Calculated properties

At the a collision-limit estimate on r2SCAN-D4//PBE0-D3(BJ) level, the gas-phase reaction W(CF3)F5 → WF5 + CF3 (remark: not checked against measurements) shows a log10 of the upper-bound first-order rate constant (s⁻¹) in the high-pressure limit at 200 °C of -0.6, a log10 of the upper-bound first-order rate constant (s⁻¹) in the high-pressure limit at 300 °C of 2.9 and a log10 of the upper-bound first-order rate constant (s⁻¹) in the high-pressure limit at 400 °C of 5.4. At the a collision-limit estimate on ωB97M(2)//PBE0-D3(BJ) level, the gas-phase reaction ScCp2(tBu) → ScCp2 + tBu (remark: not checked against measurements) shows a log10 of the upper-bound first-order rate constant (s⁻¹) in the high-pressure limit at 200 °C of -2.7, a log10 of the upper-bound first-order rate constant (s⁻¹) in the high-pressure limit at 300 °C of 1.4 and a log10 of the upper-bound first-order rate constant (s⁻¹) in the high-pressure limit at 400 °C of 4.2. According to a collision-limit estimate on CCSD(T)//PBE0-D3(BJ), the gas-phase reaction Zr(NMe2)3(OSiH3) → Zr(NMe2)2(OSiH3) + NMe2 (remark: not checked against measurements) has a log10 of the upper-bound first-order rate constant (s⁻¹) in the high-pressure limit at 200 °C of -21.1, a log10 of the upper-bound first-order rate constant (s⁻¹) in the high-pressure limit at 300 °C of -13.9 and a log10 of the upper-bound first-order rate constant (s⁻¹) in the high-pressure limit at 400 °C of -8.9. According to a collision-limit estimate on PBE0-D3(BJ), the gas-phase reaction [GaH2(NH2)]2 → 2 GaH2(NH2) (remark: not checked against measurements) has a log10 of the upper-bound first-order rate constant (s⁻¹) in the high-pressure limit at 200 °C of -1.5, a log10 of the upper-bound first-order rate constant (s⁻¹) in the high-pressure limit at 300 °C of 2.1 and a log10 of the upper-bound first-order rate constant (s⁻¹) in the high-pressure limit at 400 °C of 4.7.